bare TiN(100) surface, reaction MoO2Br2 → MoO2Br2* (between the inhibitors) at a full inhibitor layer of aniline (bound by aniline → C6H6N* + ½ H2; 4.5 per nm²), 1.78 nm² of surface per supercell by optB88-vdW//r2SCAN+rVV10 (remark: not checked against measurements; the top may be a constrained point on the way into the layer) → E_TS relative to the separated reactants 0.34 eV
bare Cu(111), reaction Ru(tmm)(CO)3 → Ru(tmm)(CO)2* + CO* (Ru(tmm)(CO)3 = tricarbonyl(trimethylenemethane)ruthenium) at a full inhibitor layer of 1,3-dimethylimidazol-2-ylidene (bound by IMe → C5H7N2* + ½ H2; 3.4 per nm²), 1.48 nm² cell, gas at 10 Pa by transition-state theory on optB88-vdW//r2SCAN+rVV10 (remark: not checked against measurements; an unconfirmed saddle; with estimated vibrations) → common logarithm of the net per-site reaction rate in s⁻¹ at 150 °C, competition from other reactions ignored -13.1, common logarithm of the net per-site reaction rate in s⁻¹ at 250 °C, competition from other reactions ignored -11.4, common logarithm of the net per-site reaction rate in s⁻¹ at 350 °C, competition from other reactions ignored -11.6
gaseous ReOCl, name: chlorooxorhenium by CCSD(T)//ωB97X-D3(BJ) (remark: not checked against measurements) → vertical IE 8.97 eV, AIE 8.97 eV, electron affinity (vertical) 1.82 eV, adiabatic electron affinity 2.22 eV, anion vertical detachment energy 2.37 eV
gaseous GaH(OSiMe3), name: hydrido(trimethylsiloxo)gallium by ωB97M-V//ωB97X-D3(BJ) (remark: not checked against measurements) → adiabatic electron affinity 1.73 eV
the product complex of the gas-phase silylation Pt(CH2CHCH2)2 + Si2H6 → Pt(CH2CHCH2)(SiH3) + SiH3CH2CHCH2, singlet by ωB97X-D3(BJ) → Pt–C distance (bond broken in the reaction) 2.14 Å, Mayer bond index of the Pt-C bond that the reaction cleaves 1.17, breaking Si–Si bond length 4.45 Å, Si–Si Mayer bond order (breaking bond) 0.00, Pt–Si distance (bond formed in the reaction) 2.35 Å, Mayer bond order of the Pt–Si bond formed in the reaction 0.90
hydrolytic cleavage of the tin–oxygen bond of the SnO2 model compound Sn(OH)3-OSn(OH)3 by H2O in an aqueous medium, hydrolytic cleavage in neat water with 2 additional explicit waters by ωB97M-V/SMD//B3LYP-D4 (remark: this method missed its lab check; includes the metal's uptake of water; the metal may hold too few waters; forms with a further bridge, which can be much lower, were left out) → relative electronic energy of the pre-reactive complex (separated reactants set to zero) -143.3 kJ mol⁻¹, ZPE-uncorrected electronic energy of the Sn–O scission saddle point relative to the separated-reactant limit -102.5 kJ mol⁻¹, ΔE_el(separated reactants → product complex) -103.7 kJ mol⁻¹
gas-phase dissociative attachment (e + RhCl(NH2) → NH2 + RhCl⁻) by CCSD(T)//ωB97X-D3(BJ) (remark: not checked against measurements; a ground state's spin is unsure) → thermochemical onset at 0 K 0.98 eV
non-crystalline In–Ga–Zn oxide with [In]:[Ga]:[Zn] = 2:1:1, O atom (bonded to 1 In, 1 Ga and 1 Zn; 1.76 Å from the defect) at interstitial H (charge -1; as a hydroxyl; nearest metals In at 2.5 Å, In at 2.7 Å, Zn at 2.8 Å, Zn at 2.8 Å and In at 2.9 Å) by LAK on r2SCAN geometries (remark: such values missed their lab check; a learned potential made the glass; the structure isn't a minimum in HSE06; metals trap two of the electrons, and in HSE06 such forms are almost never as stable as charge +1; includes a lasting rearrangement of the glass; the sign means little, as η is near 1) → ¹⁷O C_Q 4.11 MHz